Computed values

Task: estimate the r2SCAN+D3(BJ)-ATM result for LiNbO3-type zinc metastannate in R3c.
Answer: static dielectric constant 15.5

Task: estimate the GGA-PBEsol result for PbSnMg₂S₂Se₂ in Cm (remark: doubtful).
Answer: static dielectric constant 49.5

Q: What does r²SCAN give for ordered Cs₀.₂₅K₀.₇₅H in I4/mmm (external pressure of 3 GPa)?
A: The static dielectric constant is 8.9.

Q: What does GGA-PBEsol give for VCsOBrCl₃ in P1 (remark: doubtful)?
A: The static dielectric constant is 7.6.

Q: What does LDA give for MgTiRhGa intermetallic in F4̄3m?
A: The static dielectric constant is 38.8.

Task: estimate the GGA-PBEsol result for GaNaGeSe₃S in P1.
Answer: static dielectric constant 9.1

Q: What does GGA-PBEsol give for the sodium indium gallium oxide Na₃In₂GaO₆ in P3̄1m ([0001] axis strained uniaxially by -2%)?
A: The static dielectric constant is 11.5.

Task: estimate the GGA-PBEsol result for BaSrCa2Zn2Te6 in Amm2.
Answer: static dielectric constant 14.9